Calculated properties

* clean β-Si₃N₄(0001) surface, C atom (in C4H9Si; bonded to 2 H and Si, and to Si of the surface; one of 3 alike) of reacted SiMe4 (split into C4H9Si (on Si) and 3 × H (on N)), coverage 0.67 × 10¹⁴ cm⁻²: HSE06 ΔSCF on r2SCAN+rVV10 geometries (remark: its lab check passed, but had no case like this; the surface is metastable, as it has a lower form; other products may be lower) binding energy Eb of the carbon 1s level with respect to the vacuum level of the surface without adsorbates (calibrated to one measured line) 289.46 eV
* amorphous GeSe, reaction Ge-Se + HCl → Ge-Cl + H-Se of one molecule with one Ge-Se bond, mean over 3 typical bonds: rev-vdW-DF2 on r2SCAN+rVV10 geometries (remark: the same calculation in r2SCAN+rVV10 missed its lab check on reaction energies; a learned potential made the glass; many such bonds gave no path; at some sites the attacked bond doesn't fully break) ΔE_rxn (vs. free molecule + empty glass, negative = favourable) 0.71 eV
* W(110) clean surface, reaction Cu(acac)2 → Cu(acac)* + acac* (dissociative adsorption), surface cell area 1.13 nm²: RPBE//r2SCAN+rVV10 (remark: not checked against measurements) adsorption energy before reaction (negative if bound) -1.27 eV, reaction energy for the lowest-energy site found, from separated reactants to product -1.58 eV
* surface of amorphous InGaZnO₄, initially bare, with 6.0 HCl per nm² added, recoil ejection of H2O from the surface, center-of-mass impulse on H₂O along the outward normal, with its O atom 1.87 Å below the highest atom and 1 O-Ga bond to the substrate, cell area 1.16 nm², T = 0 K: r2SCAN molecular dynamics (remark: not checked against measurements; may be off, as the trajectory didn't conserve energy well; a learned potential made the glass; the threshold for a recoil of one of its atoms alone could be quite different) minimum recoil energy for ejection 2.79 eV, ratio of the threshold recoil energy Tth to the fixed-atom removal energy E_rem 1.02
* TaN [P-6m2], interstitial Sb (Sbᵢ) diffusion: PBEsol on r2SCAN geometries (remark: not checked against measurements) in-plane migration barrier, (001) plane 4.68 eV, upper bound on the barrier to 3D long-range migration, Em 6.11 eV, solution energy at the highest saddle point, relative to bulk Sb 19.05 eV, energy cost of the true interstitial over the most stable form, where it replaces a host atom on its site 2.87 eV, activation energy for migration as a true interstitial, with no stop on a host atom's site 2.39 eV
* single Co adatom on the Cu(100) surface alloy with 25 at.% Ag in the outermost layer: RPBE (remark: the same calculation in r2SCAN+rVV10 missed its lab check on metal adatoms; the added element's arrangement is assumed) adatom binding energy relative to the free atom (negative = bound) -2.447 eV
* LiNbO₃ [R3c], LiNbO₃ structure, (11-20) biaxial tension, equal in-plane strains, zero out-of-plane normal stress: r2SCAN meta-GGA (remark: past the first instability in r2SCAN) mean in-plane Cauchy stress at a biaxial strain of 16% 11.0 GPa
* amorphous oxide of In and Zn in the atomic ratio 1:3, O atom (bonded to 4 Zn; 3.80 Å from the defect) at interstitial H (charge -1; as a hydroxyl; nearest metals In at 2.6 Å, Zn at 2.7 Å, In at 2.7 Å, Zn at 2.9 Å and Zn at 2.9 Å): r2SCAN meta-GGA (remark: such values missed their lab check; a learned potential made the glass; it may ionize in a larger cell; metals trap two of the electrons, and in HSE06 such forms are almost never as stable as charge +1; includes a lasting rearrangement of the glass) C_Q (e²qQ/h) of ¹⁷O 2.29 MHz, asymmetry ηQ of the quadrupole coupling tensor 0.58
* hexagonal La₂O₃(0001) hydroxylated to 10.0 OH groups/nm², C atom (in C3H7AlO; bonded to 3 H and C; one of 2 alike) of the adsorbed product of the step O-H* + O-AlMe(OiPr)* → (O)2Al(OiPr)* + CH4 (earlier: AlMe2(OiPr) monomer binds at O-H and loses Me as CH4), coverage 0.83 × 10¹⁴ cm⁻²: r2SCAN ΔSCF on r2SCAN+rVV10 geometries (remark: its lab check passed, but had no case like this; one of several forms of this termination; the surface is metastable, as it has a lower form; the product may have lower forms; a little less sure, as it converged slowly) binding energy Eb of the carbon 1s level with respect to the vacuum level of the surface without adsorbates (calibrated to one measured line) 289.16 eV
* layered hexagonal (held flat) GaN with Zn on 16.7% of the cation sites and Si on 16.7% of the cation sites, clamped to the wurtzite phase's (0001) plane at -2% biaxial strain, one quasi-random Ga32Zn8Si8N48 cell: r2SCAN meta-GGA (remark: the same calculation in HSE06 missed its lab check) calculated bandgap energy (counting any defect levels) 1.7 eV
* zinc blende GaAs, Pt(Ga) defect, lowest-energy configuration for each charge state: DD-r2SCAN (remark: the spin is unsure) minimum principal component of the elastic dipole tensor, charge state +1, Fermi level at the valence band maximum (positive for expansion) -3.5 eV, P2 (principal elastic dipole components ordered P1 ≤ P2 ≤ P3, positive = expansive), q = +1, EF = E_VBM -3.5 eV, highest principal component of the elastic dipole tensor, P_max (charge state +1, Fermi level at the valence band maximum, positive for expansion of the host) 6.4 eV
* HfO₂ [Pca2₁], Lu(Hf) defect, charge +1, spin 1, about C1 symmetry, nucleus: Lu with 7 O at 2.13 to 2.39 Å, part of the defect, 2.35 Å from the atom with the most spin: HSE06 hybrid DFT (remark: a lower, rearranged state exists; the electron may be partly the host's own; the isotropic part lacks core polarization) isotropic ¹⁷⁵Lu hyperfine coupling a -6.62 MHz, anisotropic ¹⁷⁵Lu hyperfine constant b (A∥ = a + 2b) 3.76 MHz
* NbP [I41md], free-standing 1.09 nm thick (112) film, 10 atomic layers, unlike faces with the top one Nb-terminated, with 3.4 N atoms/nm² adsorbed in an ordered layer on the top face: PBEsol on rescaled r2SCAN geometries (remark: not checked against measurements) surface binding energy per adsorbed N atom with respect to ½ N₂ (negative if favourable, not ZPE-corrected) -1.03 eV
* Tl-substituted GaP (F-43m, 3.12% Tl occupancy on the Ga site, 7.7×10²⁰ cm⁻³), neutral dopants arranged periodically, fixed undoped r2SCAN cell, without spin-orbit interaction: LAK on r2SCAN geometries (remark: not checked against measurements) folding-corrected conduction band slope dE/dk relative to the undoped band's, at the energy one electron per dopant would fill up to 0.99, retained spectral weight (unfolded conduction band, at the level for 1 electron/dopant) 94 %, projection of the conduction band onto Tl atoms at the Fermi energy for one electron per dopant atom 4.3 %, fraction of the conduction band on the replaced host atom prior to doping, at the filling level for one electron per dopant 1.9 %
* clean bixbyite Y₂O₃(111) surface, etch step *Y + *OH + HF(g) → *Y-F + H2O(g) (HF turning OH into H2O; once the site has reacted with 1 HF), 1.94 nm² supercell: r2SCAN+rVV10 E_HOMO (slab, before reaction, vs. vacuum) -5.57 eV, lowest unoccupied level of the slab relative to the vacuum level before reaction -2.06 eV, Δμz per cell (TS − initial surface, z pointing out of the surface) -0.15 e Å
* H-Ge(111) surface with each top Ge atom singly terminated, etch step H(g) → H (on the site's neighbour Ge), with the surface's Ge-Ge parted (the first reaction of H• near the Ge-Ge back bond of (*Ge)3GeH), 1.25 nm² supercell: RPBE//r2SCAN+rVV10 (remark: not checked against measurements) reaction energy ΔEr (product relative to isolated reactants) -0.84 eV
* clean Rh(111) surface, Ga atom (in ClGa; bonded to Cl, and to 3 Rh of the surface) of reacted GaCl3 (split into ClGa (on Rh) and 2 × Cl (on Rh)), coverage 1.01 × 10¹⁴ cm⁻²: r2SCAN on r2SCAN+rVV10 geometries (remark: other products may be lower) ground-state partial charge on Ga from Bader analysis 0.89 e, Bader charge on core-ionised Ga, counting the hole's positive charge 0.86 e, adsorbate's uptake of Bader electrons in response to core ionisation (overstates the charge transfer) 1.01
* splitting of surface-bound Si₃H₈ into adsorbed SiH₃SiHSiH₃ and one hydrogen adatom on the silicon-terminated (112) face of tetragonal MoSi₂ precovered with 5.6 iodine atoms per square nanometer, 1.24 nm² surface supercell: harmonic transition-state theory on optB88-vdW//rev-vdW-DF2 (remark: the same calculation in rev-vdW-DF2 missed its lab check on clean surfaces' barriers; the barrier may be far too high, as the path may not begin at the reactant's lowest pose; the surface itself rearranges; the layer rearranges into a higher form than its reference, and a lower one may exist; the search may have missed a lower arrangement of the layer) log10 of the reactive sticking coefficient at 300 °C, neglecting site blocking by the layer -11.5
* Pca21-phase Hf₀.₅Zr₀.₅O₂ with magnesium on 3.12% of its cation sites, 1.56% of its O sites vacant to compensate and a further 1.56% vacant without compensation, fully relaxed, one Zr₁₆Hf₁₅MgO₆₂ special quasirandom structure (SQS), single-domain, x_1 along the long axis and x_3 along P, with P referenced to fluorite: DFT (PBEsol) (remark: not checked against measurements) 33 component of the piezoelectric strain tensor d -2.0 pm/V, 31 component of the piezoelectric strain tensor d -1.2 pm/V, 32 component of the piezoelectric strain tensor d -2.3 pm/V, 15 component of the piezoelectric strain tensor d -0.2 pm/V, 24 component of the piezoelectric strain tensor d 13.0 pm/V, d33,f piezo coefficient of a clamped thin film (c-axis direction) -3.14 pm/V
* alpha-Al₂O₃ [R-3c], Rhᵢ defect, charge +1, spin 1, about S6 symmetry, nucleus: Rh with 6 O at 2.15 Å and 2 Al at 2.24 Å, part of the defect and with the most spin: r2SCAN on HSE06 geometries (remark: transition-metal guests' couplings missed their lab check; the orbital term is left out, and may be large) ¹⁰³Rh isotropic hyperfine parameter a 82.1 MHz, anisotropic ¹⁰³Rh hyperfine constant b (A∥ = a + 2b) 2.68 MHz
* rutile GeO2 [P42/mnm], vacancy of O next to interstitial H, charge +1, atom: O with 3 Ge at 1.79 to 1.88 Å, 3.9 Å from the defect: r2SCAN meta-GGA (remark: the H fills the vacancy) ground-state q_Bader(O) -1.31 e, change in O Bader charge relative to the perfect crystal -0.02 e
* gas-phase dissociative ionization e⁻ + Zr(NH2)2(NMe2)2 → Zr(NH2)2(NMe2) + NMe2⁺ (rearranged) + 2 e⁻: r2SCAN-D4//ωB97X-D3(BJ) (remark: not checked against measurements) thermodynamic threshold energy at 0 K 9.45 eV
* clean Mo(110) surface, surface Mo atom (bonded to 10 Mo, and to Zn of the adsorbate; level with the adsorbate-free surface's top heavy atom; one of 3 alike) beside intact adsorbed ZnMe2, coverage 0.89 × 10¹⁴ cm⁻²: r2SCAN on r2SCAN+rVV10 geometries (remark: at best metastable, as a reacted form is lower) ground-state partial charge on Mo from Bader analysis -0.02 e, Bader charge on core-ionised Mo, counting the hole's positive charge -0.46 e, peak-to-peak variation of the initial-state molybdenum 3d5/2 shift among like atoms 0.09 eV
* amorphous oxide of Ga and Zn in the atomic ratio 1:5, Zn atom (bonded to 4 O; 3.53 Å from the defect) at an O vacancy (charge +2; the missing O was bonded to 2 Ga and 1 Zn; nearest metals Ga at 1.9 Å, Zn at 2.2 Å, Zn at 3.3 Å, Zn at 3.5 Å and Zn at 3.5 Å): r2SCAN meta-GGA (remark: such values missed their lab check; a learned potential made the glass; includes a lasting rearrangement of the glass; the sign means little, as η is near 1) ⁶⁷Zn quadrupolar coupling constant C_Q -21.9 MHz, asymmetry ηQ of the quadrupole coupling tensor 0.95
* Al₇BN₈ [Cm], Li(B) defect, ordered alloy, chemical potentials referenced to the elemental phases: r2SCAN with HSE06 band edges (remark: not converged with the cell's size; not checked against measurements) defect formation energy with EF halfway between the VBM and CBM 0.40 eV, preferred defect charge q with the electron chemical potential at mid-gap -2 e
* gaseous GaHFCl, name: chlorofluorohydridogallium: binary-encounter-Bethe (BEB) theory on G0W0 levels//ωB97X-D3(BJ) (remark: not checked against measurements) total electron-impact ionization cross section at 200 eV 6.33 Å², total electron-impact ionization cross section at 500 eV 4.09 Å², total electron-impact ionization cross section at 1000 eV 2.61 Å²
* a-SiO₂ (4.1 OH/nm²), band of the Si-O stretch of OH bonded to Si (mixed with the Si-O stretch of O bonded to Hf and Si; the higher in wavenumber of 2 such; one mode per cell) at the reacting site after the step O-H* + O-HfI3* → (O)2HfI2* + HI (earlier: HfI4 binds at O-H and loses I as HI), 1.5 nm² supercell: r2SCAN+rVV10 (remark: such values missed their lab check in r2SCAN+rVV10; one small patch, and a learned potential made the glass; the product may have lower forms) harmonic normal-mode frequency 1023 cm-1
* beta-Ga2O3 [C2/m], Co on Ga's site, on the Ga site with 6 O neighbours at a mean 2.00 Å, net spin 2 μB at charge 0 and 3 μB at charge -1, in a metastable form at charge 0: r2SCAN meta-GGA (remark: a lower electronic state was found) generalized coordinate change ΔQ, charge states 0/-1 1.76 amu^½ Å, maximum atomic displacement between charge states 0 and -1 0.16 Å
* Si(100)-(2×1), with one NH2 and one H on each dimer, and every NH2 on the same side of the row, band of the rock of CH3 bonded to N (mixed with the rock of CH3 bonded to C; the lower in wavenumber of 2 such; 6 modes per cell) at the reacting site after the step N-H* + Hf(NEtMe)4 → N-Hf(NEtMe)3* + HNEtMe, 1.2 nm² cell: DFT (PBEsol) (remark: not checked against measurements; the product may have lower forms; rough, from few k-points) IIR per cell (in-plane, x + y) 8.2 km/mol
* CaF2(111), ligand transfer F* + SiCl2(CH3)2 → Cl* + SiFCl(CH3)2, which hands Cl to a top Ca atom (originally bonded to 7 F), 1.52 nm² cell: r2SCAN+rVV10 (remark: this method missed its lab check on barriers; a lower path may exist) Ea from the adsorbed state 0.46 eV, energy of the transition state relative to the isolated reactants -0.02 eV, backward barrier from the adsorbed product state 1.20 eV, overall barrier including desorption (largest rise from any state to a later one) 0.56 eV
* O-doped wurtzite AlN with O on 6.25% of anion sites and charge-compensating vacancies on 2.08% of cation sites, (0001) film at -3% biaxial strain, Al47N45O3 cell, lowest unconstrained path found for polarization reversal in 48 formula units: HSE06 on r2SCAN+rVV10 geometries (remark: not checked against measurements) switching barrier Eb 93.7 meV per formula unit
* 4H-SiC, Pt(Si) defect, 4H polytype, charge +2, on the Si site with 4 C at 1.89 to 1.90 Å, atom: C with 3 Si at 1.91 to 1.92 Å and 1 Pt at 2.00 Å, 2.0 Å from the defect: HSE06 ΔSCF on r2SCAN geometries (remark: such values missed their lab check) C 1s XPS chemical shift vs. the equivalent site in the defect-free crystal 1.93 eV, C 1s core-level binding energy shift relative to the average over C sites in the perfect crystal 1.95 eV